Relaxed structures from a DFT study of Ni at the coincidence interface of Cu(111) with Ti(0001)

They can include metastable forms and reference structures, such as a clean host or a free molecule. Learned potentials proposed many of the starting structures, and made any amorphous part.

A slab (Cu84NiTi36, net moment 6.8 μB), relaxed in r2SCAN with the first 21 atoms held:
121
Lattice="7.5846 4.379 0 -7.5846 4.379 0 0 0 34.55" pbc="T T F"
Ti -0.796 1.485 13.37
Ti -3.325 2.944 13.371
Ti 1.732 2.944 13.371
Ti -5.853 4.404 13.387
Ti -0.796 4.404 13.387
Ti 4.26 4.404 13.387
Ti -3.324 5.863 13.37
Ti 1.732 5.863 13.37
Ti -0.796 7.323 13.371
Cu -2.06 2.221 15.617
Cu 0.474 2.211 15.617
Cu 2.997 2.221 15.617
Cu -3.33 4.401 15.617
Cu 1.726 4.401 15.617
Cu 6.783 4.401 15.617
Cu -2.054 6.59 15.617
Cu 0.468 6.6 15.617
Cu 3.002 6.59 15.617
Cu -5.853 4.404 15.825
Cu -0.796 4.404 15.825
Cu 4.26 4.404 15.825
Ni 1.142 4.014 4.886
Ti -2.468 1.472 6.447
Ti 2.511 1.607 6.385
Ti 0.103 5.774 6.394
Ti -5.003 2.948 6.513
Ti -7.537 4.385 6.514
Ti -2.496 4.405 6.529
Ti -2.461 7.31 6.498
Ti 0.042 2.922 6.601
Ti 2.602 4.401 6.622
Ti -0.835 1.446 8.729
Ti -3.298 2.886 8.686
Ti 4.332 4.414 8.726
Ti -5.811 4.461 8.661
Ti -0.793 4.454 8.723
Ti -3.392 5.875 8.668
Ti 1.687 5.899 8.73
Ti -0.769 7.266 8.666
Ti 1.74 2.917 8.779
Ti -5.016 2.967 11.149
Ti 0.028 2.96 11.149
Ti 5.101 2.952 11.138
Ti -7.515 4.393 11.136
Ti -2.469 4.405 11.147
Ti 2.599 4.41 11.146
Ti 0.04 5.838 11.144
Ti -5.021 5.85 11.144
Ti -2.491 1.469 11.153
Cu -0.792 1.486 17.743
Cu -3.32 5.865 17.743
Cu 1.736 5.865 17.743
Cu 1.736 1.506 17.785
Cu -4.569 3.666 17.784
Cu -2.073 3.666 17.786
Cu 0.488 3.666 17.785
Cu 2.983 3.667 17.786
Cu 5.544 3.666 17.784
Cu -0.792 5.885 17.785
Cu 4.264 5.885 17.784
Cu 0.455 8.045 17.786
Cu 0.47 0.758 19.836
Cu -0.792 2.943 19.836
Cu 4.265 2.943 19.836
Cu -4.582 5.137 19.835
Cu -2.058 5.137 19.836
Cu 0.474 5.137 19.835
Cu 2.998 5.137 19.836
Cu 5.53 5.137 19.835
Cu 1.736 7.322 19.835
Cu -3.32 2.947 19.853
Cu 1.736 2.947 19.853
Cu -0.792 7.326 19.854
Cu -2.056 2.215 21.907
Cu 0.47 2.216 21.906
Cu 3.001 2.215 21.907
Cu -5.849 4.405 21.902
Cu -3.321 4.407 21.907
Cu -0.793 4.405 21.902
Cu 1.735 4.407 21.907
Cu 4.264 4.405 21.902
Cu 6.792 4.407 21.907
Cu -2.058 6.595 21.906
Cu 0.473 6.594 21.907
Cu 2.998 6.595 21.906
Cu -0.79 1.488 23.973
Cu 1.738 1.488 23.971
Cu -4.582 3.678 23.971
Cu -2.054 3.678 23.971
Cu 0.474 3.678 23.971
Cu 3.003 3.677 23.971
Cu 5.53 3.678 23.971
Cu -3.318 5.867 23.973
Cu -0.79 5.867 23.971
Cu 1.739 5.867 23.973
Cu 4.267 5.867 23.971
Cu 0.474 8.056 23.971
Cu 0.477 0.76 26.03
Cu -3.315 2.949 26.03
Cu -0.787 2.949 26.03
Cu 1.741 2.949 26.03
Cu 4.27 2.949 26.03
Cu -4.579 5.139 26.03
Cu -2.051 5.139 26.03
Cu 0.477 5.139 26.03
Cu 3.006 5.139 26.03
Cu 5.534 5.139 26.03
Cu -0.787 7.328 26.03
Cu 1.741 7.328 26.03
Cu -2.051 2.219 28.072
Cu 0.477 2.219 28.072
Cu 3.005 2.219 28.072
Cu -5.844 4.409 28.072
Cu -3.315 4.409 28.072
Cu -0.787 4.409 28.072
Cu 1.741 4.409 28.072
Cu 4.269 4.409 28.072
Cu 6.797 4.409 28.072
Cu -2.051 6.598 28.072
Cu 0.477 6.598 28.072
Cu 3.005 6.598 28.072

A slab (Cu83NiTi36, net moment 9.8 μB), relaxed in r2SCAN with the first 21 atoms held:
120
Lattice="7.5846 4.379 0 -7.5846 4.379 0 0 0 34.55" pbc="T T F"
Ti -0.796 1.485 13.37
Ti -3.325 2.944 13.371
Ti 1.732 2.944 13.371
Ti -5.853 4.404 13.387
Ti -0.796 4.404 13.387
Ti 4.26 4.404 13.387
Ti -3.324 5.863 13.37
Ti 1.732 5.863 13.37
Ti -0.796 7.323 13.371
Cu -2.06 2.221 15.617
Cu 0.474 2.211 15.617
Cu 2.997 2.221 15.617
Cu -3.33 4.401 15.617
Cu 1.726 4.401 15.617
Cu 6.783 4.401 15.617
Cu -2.054 6.59 15.617
Cu 0.468 6.6 15.617
Cu 3.002 6.59 15.617
Cu -5.853 4.404 15.825
Cu -0.796 4.404 15.825
Cu 4.26 4.404 15.825
Ti -2.472 1.478 6.497
Ti -5 2.932 6.494
Ti 0.056 2.932 6.494
Ti -7.533 4.394 6.498
Ti -2.477 4.395 6.498
Ti 2.579 4.394 6.498
Ti -5 5.857 6.498
Ti 0.056 5.857 6.497
Ti -2.472 7.311 6.494
Ti -0.789 1.479 8.698
Ti -3.32 2.936 8.697
Ti 1.736 2.935 8.698
Ti -5.844 4.394 8.692
Ti -0.788 4.394 8.692
Ti 4.269 4.394 8.692
Ti -3.317 5.858 8.697
Ti 1.74 5.858 8.698
Ti -0.792 7.315 8.698
Ti -2.488 1.465 11.146
Ti -5.015 2.956 11.146
Ti 0.041 2.956 11.146
Ti 5.098 2.956 11.146
Ti -7.516 4.399 11.146
Ti -2.46 4.399 11.147
Ti 2.596 4.399 11.147
Ti -5.016 5.844 11.146
Ti 0.04 5.844 11.146
Cu -0.792 1.486 17.743
Cu -3.32 5.866 17.743
Cu 1.736 5.865 17.743
Cu 1.736 1.506 17.784
Cu -4.569 3.666 17.784
Cu -2.073 3.666 17.785
Cu 0.488 3.666 17.784
Cu 2.983 3.666 17.786
Cu 5.544 3.666 17.784
Cu -0.792 5.885 17.785
Cu 4.264 5.885 17.785
Cu 0.455 8.046 17.786
Cu 0.47 0.759 19.836
Cu -0.792 2.944 19.836
Cu 4.265 2.944 19.836
Cu -4.582 5.137 19.836
Cu -2.058 5.137 19.836
Cu 0.474 5.137 19.836
Cu 2.998 5.137 19.836
Cu 5.53 5.138 19.836
Cu 1.736 7.323 19.836
Cu -3.32 2.947 19.854
Cu 1.736 2.947 19.854
Cu -0.792 7.326 19.854
Cu -2.055 2.216 21.907
Cu 0.471 2.216 21.907
Cu 3.002 2.216 21.906
Cu -5.848 4.406 21.901
Cu -3.318 4.407 21.909
Cu -0.792 4.406 21.903
Cu 1.734 4.407 21.908
Cu 4.264 4.406 21.901
Cu 6.793 4.41 21.908
Cu -2.057 6.596 21.905
Cu 0.473 6.595 21.906
Cu 2.999 6.595 21.905
Cu -0.787 1.498 23.978
Cu 1.742 1.489 23.967
Cu -4.578 3.679 23.969
Cu -2.044 3.675 23.976
Cu 0.469 3.675 23.977
Cu 3.003 3.678 23.968
Cu 5.533 3.681 23.969
Cu -3.314 5.868 23.971
Cu -0.787 5.87 23.967
Cu 1.739 5.868 23.971
Cu 4.268 5.868 23.968
Cu 0.477 8.06 23.968
Cu 0.473 0.769 26.023
Cu -3.304 2.951 26.023
Ni -0.785 2.95 26.03
Cu 1.733 2.951 26.023
Cu 4.271 2.951 26.025
Cu -4.579 5.141 26.025
Cu -2.046 5.131 26.023
Cu 0.474 5.131 26.023
Cu 3.009 5.141 26.025
Cu 5.541 5.148 26.023
Cu -0.786 7.327 26.025
Cu 1.743 7.329 26.025
Cu -2.046 2.223 28.048
Cu 0.474 2.223 28.047
Cu -0.786 4.405 28.047
Cu 3.004 2.221 28.065
Cu -5.844 4.411 28.065
Cu -3.319 4.412 28.065
Cu 1.747 4.413 28.064
Cu 4.272 4.411 28.065
Cu 6.799 4.404 28.065
Cu -2.049 6.597 28.065
Cu 0.477 6.598 28.065
Cu 3.008 6.6 28.065

A slab (Cu83NiTi36, net moment 9.8 μB), relaxed in r2SCAN with the first 21 atoms held:
120
Lattice="7.5846 4.379 0 -7.5846 4.379 0 0 0 34.55" pbc="T T F"
Ti -0.796 1.485 13.37
Ti -3.325 2.944 13.371
Ti 1.732 2.944 13.371
Ti -5.853 4.404 13.387
Ti -0.796 4.404 13.387
Ti 4.26 4.404 13.387
Ti -3.324 5.863 13.37
Ti 1.732 5.863 13.37
Ti -0.796 7.323 13.371
Cu -2.06 2.221 15.617
Cu 0.474 2.211 15.617
Cu 2.997 2.221 15.617
Cu -3.33 4.401 15.617
Cu 1.726 4.401 15.617
Cu 6.783 4.401 15.617
Cu -2.054 6.59 15.617
Cu 0.468 6.6 15.617
Cu 3.002 6.59 15.617
Cu -5.853 4.404 15.825
Cu -0.796 4.404 15.825
Cu 4.26 4.404 15.825
Ti 0.038 0.032 6.496
Ti -2.485 1.494 6.496
Ti 2.571 1.494 6.496
Ti -5.014 2.947 6.492
Ti 0.043 2.947 6.492
Ti 5.1 2.948 6.492
Ti -2.49 4.41 6.496
Ti 2.566 4.41 6.497
Ti 0.043 5.872 6.496
Ti -0.8 1.492 8.697
Ti -3.332 2.95 8.696
Ti 1.725 2.949 8.696
Ti -5.856 4.408 8.691
Ti -0.799 4.408 8.691
Ti 4.258 4.408 8.691
Ti -3.328 5.872 8.697
Ti 1.728 5.871 8.697
Ti -0.803 7.329 8.696
Ti -2.492 1.469 11.146
Ti -5.019 2.96 11.146
Ti 0.038 2.96 11.145
Ti 5.094 2.96 11.145
Ti -7.52 4.403 11.146
Ti -2.464 4.403 11.146
Ti 2.593 4.403 11.146
Ti -5.02 5.848 11.146
Ti 0.036 5.847 11.146
Cu -0.793 1.486 17.743
Cu -3.321 5.865 17.743
Cu 1.735 5.865 17.743
Cu 1.735 1.506 17.784
Cu -4.569 3.666 17.784
Cu -2.074 3.666 17.786
Cu 0.487 3.665 17.784
Cu 2.983 3.666 17.786
Cu 5.544 3.666 17.784
Cu -0.793 5.884 17.784
Cu 4.263 5.884 17.784
Cu 0.454 8.045 17.786
Cu 0.469 0.757 19.835
Cu -0.793 2.943 19.835
Cu 4.264 2.943 19.836
Cu -4.584 5.137 19.835
Cu -2.059 5.137 19.836
Cu 0.473 5.136 19.836
Cu 2.998 5.137 19.836
Cu 5.53 5.137 19.836
Cu 1.736 7.321 19.836
Cu -3.322 2.947 19.854
Cu 1.735 2.946 19.853
Cu -0.793 7.325 19.854
Cu -2.058 2.216 21.906
Cu 0.469 2.215 21.902
Cu 3.001 2.216 21.905
Cu -5.85 4.404 21.901
Cu -3.323 4.408 21.908
Cu -0.795 4.406 21.901
Cu 1.736 4.408 21.905
Cu 4.264 4.406 21.904
Cu 6.791 4.405 21.906
Cu -2.059 6.594 21.908
Cu 0.472 6.593 21.908
Cu 2.998 6.594 21.908
Cu -0.791 1.488 23.965
Cu 1.74 1.488 23.963
Cu -4.582 3.678 23.974
Cu -2.053 3.678 23.972
Cu 0.475 3.68 23.963
Cu 3.003 3.678 23.972
Cu 5.531 3.679 23.973
Cu -3.318 5.868 23.976
Cu -0.789 5.867 23.974
Cu 1.739 5.867 23.976
Cu 4.268 5.867 23.973
Cu 0.475 8.057 23.972
Cu 0.476 0.762 26.022
Cu -3.315 2.948 26.034
Cu -0.786 2.948 26.022
Cu 1.737 2.947 26.021
Cu 4.266 2.948 26.034
Cu -4.582 5.139 26.032
Cu -2.051 5.137 26.035
Cu 0.476 5.137 26.032
Cu 3.003 5.137 26.034
Cu 5.533 5.139 26.032
Cu -0.788 7.33 26.034
Cu 1.74 7.33 26.035
Ni 0.474 2.218 27.994
Cu -2.036 2.221 28.074
Cu 2.985 2.221 28.074
Cu -5.857 4.422 28.074
Cu -3.321 4.41 28.074
Cu -0.783 4.392 28.074
Cu 1.732 4.391 28.074
Cu 4.27 4.41 28.074
Cu 6.806 4.422 28.074
Cu -2.054 6.598 28.071
Cu 0.474 6.593 28.074
Cu 3.003 6.597 28.071

A slab (Cu84NiTi36, net moment 6.8 μB), relaxed in r2SCAN with the first 21 atoms held:
121
Lattice="7.5846 4.379 0 -7.5846 4.379 0 0 0 34.55" pbc="T T F"
Ti -0.796 1.485 13.37
Ti -3.325 2.944 13.371
Ti 1.732 2.944 13.371
Ti -5.853 4.404 13.387
Ti -0.796 4.404 13.387
Ti 4.26 4.404 13.387
Ti -3.324 5.863 13.37
Ti 1.732 5.863 13.37
Ti -0.796 7.323 13.371
Cu -2.06 2.221 15.617
Cu 0.474 2.211 15.617
Cu 2.997 2.221 15.617
Cu -3.33 4.401 15.617
Cu 1.726 4.401 15.617
Cu 6.783 4.401 15.617
Cu -2.054 6.59 15.617
Cu 0.468 6.6 15.617
Cu 3.002 6.59 15.617
Cu -5.853 4.404 15.825
Cu -0.796 4.404 15.825
Cu 4.26 4.404 15.825
Ni 3.633 2.523 4.886
Ti 2.628 4.303 6.392
Ti -7.53 4.38 6.443
Ti -2.553 4.516 6.381
Ti -2.471 1.493 6.532
Ti -5.005 2.913 6.499
Ti 0.044 2.934 6.515
Ti 0.068 5.848 6.515
Ti -5.017 5.832 6.623
Ti -2.457 7.31 6.601
Ti -0.754 1.426 8.687
Ti -3.297 3.004 8.667
Ti 1.728 2.997 8.73
Ti -5.895 4.342 8.725
Ti -0.864 4.391 8.661
Ti 4.218 4.421 8.723
Ti 1.772 5.806 8.667
Ti -0.739 7.333 8.728
Ti -3.301 5.838 8.779
Ti -2.489 1.473 11.147
Ti -5.013 2.949 11.138
Ti 0.033 2.96 11.149
Ti 5.101 2.967 11.149
Ti -2.463 4.403 11.143
Ti 2.601 4.393 11.143
Ti -5.028 5.844 11.146
Ti 0.045 5.837 11.136
Ti -7.518 4.401 11.152
Cu -0.792 1.487 17.744
Cu -3.32 5.865 17.744
Cu 1.736 5.865 17.743
Cu 1.736 1.506 17.784
Cu -4.569 3.666 17.784
Cu -2.073 3.667 17.786
Cu 0.488 3.666 17.784
Cu 2.983 3.667 17.786
Cu 5.544 3.666 17.784
Cu -0.792 5.885 17.785
Cu 4.264 5.885 17.784
Cu 0.455 8.046 17.786
Cu 0.47 0.758 19.836
Cu -0.792 2.943 19.836
Cu 4.265 2.943 19.836
Cu -4.582 5.137 19.836
Cu -2.058 5.137 19.836
Cu 0.474 5.137 19.836
Cu 2.998 5.137 19.836
Cu 5.53 5.137 19.835
Cu 1.736 7.322 19.836
Cu -3.321 2.947 19.853
Cu 1.736 2.947 19.853
Cu -0.792 7.326 19.853
Cu -2.056 2.216 21.907
Cu 0.47 2.216 21.906
Cu 3.001 2.216 21.907
Cu -5.849 4.406 21.902
Cu -3.321 4.407 21.907
Cu -0.793 4.406 21.902
Cu 1.735 4.407 21.907
Cu 4.264 4.406 21.902
Cu 6.792 4.407 21.907
Cu -2.058 6.595 21.906
Cu 0.473 6.595 21.907
Cu 2.998 6.595 21.906
Cu -0.79 1.488 23.973
Cu 1.738 1.488 23.971
Cu -4.582 3.678 23.971
Cu -2.054 3.678 23.971
Cu 0.474 3.678 23.971
Cu 3.003 3.678 23.971
Cu 5.53 3.678 23.971
Cu -3.318 5.867 23.973
Cu -0.79 5.867 23.971
Cu 1.739 5.867 23.973
Cu 4.267 5.867 23.971
Cu 0.474 8.057 23.971
Cu 0.477 0.76 26.03
Cu -3.315 2.95 26.03
Cu -0.787 2.95 26.03
Cu 1.741 2.95 26.03
Cu 4.269 2.95 26.03
Cu -4.579 5.139 26.03
Cu -2.051 5.139 26.03
Cu 0.477 5.139 26.03
Cu 3.006 5.139 26.03
Cu 5.534 5.139 26.03
Cu -0.787 7.328 26.03
Cu 1.741 7.329 26.03
Cu -2.051 2.22 28.072
Cu 0.477 2.219 28.072
Cu 3.005 2.22 28.072
Cu -5.844 4.409 28.072
Cu -3.315 4.409 28.072
Cu -0.787 4.409 28.072
Cu 1.741 4.409 28.072
Cu 4.269 4.409 28.072
Cu 6.797 4.409 28.072
Cu -2.051 6.598 28.072
Cu 0.477 6.598 28.072
Cu 3.005 6.598 28.072

A slab (Cu84NiTi36, net moment 6.8 μB), relaxed in r2SCAN with the first 21 atoms held:
121
Lattice="7.5846 4.379 0 -7.5846 4.379 0 0 0 34.55" pbc="T T F"
Ti -0.796 1.485 13.37
Ti -3.325 2.944 13.371
Ti 1.732 2.944 13.371
Ti -5.853 4.404 13.387
Ti -0.796 4.404 13.387
Ti 4.26 4.404 13.387
Ti -3.324 5.863 13.37
Ti 1.732 5.863 13.37
Ti -0.796 7.323 13.371
Cu -2.06 2.221 15.617
Cu 0.474 2.211 15.617
Cu 2.997 2.221 15.617
Cu -3.33 4.401 15.617
Cu 1.726 4.401 15.617
Cu 6.783 4.401 15.617
Cu -2.054 6.59 15.617
Cu 0.468 6.6 15.617
Cu 3.002 6.59 15.617
Cu -5.853 4.404 15.825
Cu -0.796 4.404 15.825
Cu 4.26 4.404 15.825
Ni -4.635 4.409 4.885
Ti -7.402 4.402 6.38
Ti -2.594 4.402 6.393
Ti 2.553 4.402 6.444
Ti -2.474 1.474 6.526
Ti 0.029 2.949 6.504
Ti 0.029 5.854 6.51
Ti -2.475 7.326 6.519
Ti 2.559 1.505 6.614
Ti -5.025 2.921 6.607
Ti -0.758 1.424 8.666
Ti -3.281 2.968 8.727
Ti 1.709 3.005 8.73
Ti -0.862 4.399 8.661
Ti 4.195 4.398 8.681
Ti -3.277 5.837 8.728
Ti 1.714 5.802 8.73
Ti -0.764 7.383 8.665
Ti -5.883 4.399 8.773
Ti -2.483 1.462 11.148
Ti -5.013 2.953 11.148
Ti 0.029 2.959 11.137
Ti 5.102 2.964 11.148
Ti -7.513 4.401 11.144
Ti -2.471 4.401 11.142
Ti 0.028 5.846 11.136
Ti -5.014 5.853 11.148
Ti 2.597 4.402 11.152
Cu -0.792 1.487 17.743
Cu -3.32 5.865 17.744
Cu 1.736 5.865 17.743
Cu 1.736 1.506 17.785
Cu -4.569 3.666 17.784
Cu -2.073 3.667 17.786
Cu 0.488 3.666 17.784
Cu 2.983 3.666 17.786
Cu 5.544 3.666 17.784
Cu -0.792 5.885 17.785
Cu 4.264 5.885 17.785
Cu 0.455 8.045 17.786
Cu 0.47 0.758 19.836
Cu -0.792 2.943 19.836
Cu 4.265 2.943 19.836
Cu -4.582 5.137 19.836
Cu -2.058 5.137 19.836
Cu 0.474 5.137 19.836
Cu 2.998 5.137 19.836
Cu 5.53 5.137 19.835
Cu 1.736 7.322 19.836
Cu -3.321 2.947 19.853
Cu 1.736 2.947 19.854
Cu -0.792 7.326 19.853
Cu -2.056 2.216 21.907
Cu 0.47 2.216 21.906
Cu 3.001 2.216 21.907
Cu -5.849 4.406 21.902
Cu -3.321 4.407 21.907
Cu -0.793 4.406 21.902
Cu 1.735 4.407 21.907
Cu 4.264 4.406 21.902
Cu 6.792 4.407 21.907
Cu -2.058 6.595 21.906
Cu 0.472 6.595 21.907
Cu 2.998 6.595 21.906
Cu -0.79 1.488 23.973
Cu 1.738 1.488 23.971
Cu -4.582 3.678 23.971
Cu -2.054 3.678 23.971
Cu 0.474 3.678 23.971
Cu 3.002 3.678 23.971
Cu 5.53 3.678 23.971
Cu -3.318 5.867 23.973
Cu -0.79 5.867 23.971
Cu 1.739 5.867 23.973
Cu 4.266 5.867 23.971
Cu 0.474 8.057 23.971
Cu 0.477 0.76 26.03
Cu -3.315 2.949 26.03
Cu -0.787 2.95 26.03
Cu 1.741 2.95 26.03
Cu 4.269 2.95 26.03
Cu -4.579 5.139 26.03
Cu -2.051 5.139 26.03
Cu 0.477 5.139 26.03
Cu 3.006 5.139 26.03
Cu 5.534 5.139 26.03
Cu -0.787 7.329 26.03
Cu 1.741 7.329 26.03
Cu -2.051 2.22 28.072
Cu 0.477 2.22 28.072
Cu 3.005 2.22 28.072
Cu -5.844 4.409 28.072
Cu -3.315 4.409 28.072
Cu -0.787 4.409 28.072
Cu 1.741 4.409 28.072
Cu 4.269 4.409 28.072
Cu 6.797 4.409 28.072
Cu -2.051 6.598 28.072
Cu 0.477 6.598 28.072
Cu 3.005 6.598 28.072
